Computed values

α-cristobalite SiO2(101) with 4.9 Si-CH3 per nm², recoil ejection of Si(CH3) from the surface, kick along the outward normal to the group Si(CH3) as a whole, which has 3 Si-O bonds to the surface and whose Si lies 2.42 Å below the highest atom, 1.63 nm² cell at 0 K; r²SCAN molecular dynamics (remark: not checked against measurements; a weaker kick already tears the group apart; the threshold for a recoil of one of its atoms alone could be quite different); threshold recoil energy for ejection of Si as SiO: 26.6 eV
p(2×2)-reconstructed Ge(100) slab (initially adsorbate-free, tilted dimers) with F added at a surface density of 15.6 nm⁻², recoil ejection of F from the surface, kick along the outward normal to the F atom, which has 1 F-Ge bond to the surface and is outermost, 1.28 nm² cell at 0 K; r²SCAN molecular dynamics (remark: this method missed its lab check on differences between elements' cohesive energies); min. recoil energy required for ejection: 6.41 eV; threshold recoil energy / frozen-atom removal energy: 1.27
hydroxylated monoclinic HfO2(-111) (2.3 terminal and 2.3 bridging OH per nm²) with OH replaced by F at 3.1 per nm², recoil ejection of HfF2 from the surface, kick along the outward normal to the group HfF2 as a whole with ligands that it shared with its neighbours, which has 5 Hf-O and 1 F-Hf bonds to the surface and whose Hf lies 1.85 Å below the highest atom, 1.31 nm² cell at 0 K; r²SCAN molecular dynamics (remark: not checked against measurements; may be off, as the trajectory didn't conserve energy well; a weaker kick sends it skimming sideways, and might free it in the end; the threshold for a recoil of one of its atoms alone could be quite different); threshold recoil energy for ejection of Hf as HfF2O: 17.0 eV
p(2×2)-reconstructed Si(100) slab (initially adsorbate-free, tilted dimers) with Cl added at a surface density of 8.5 nm⁻², recoil ejection of Cl from the surface, kick along the outward normal to the Cl atom, which has 1 Cl-Si bond to the surface and is outermost, 1.18 nm² cell at 0 K; r²SCAN molecular dynamics (remark: this method missed its lab check on differences between elements' cohesive energies; may be off, as the trajectory didn't conserve energy well); threshold recoil energy for ejection of Cl as Cl3Si: 4.30 eV